According to DFT (LDA), LiHfRhGe (F-43m) has an electron effective mass of 0.66 m_e.
According to optPBE-vdW, Ni5Si2 (C2/c) has a density of states within about 0.4 eV of the Fermi energy of 0.630 states/eV per atom.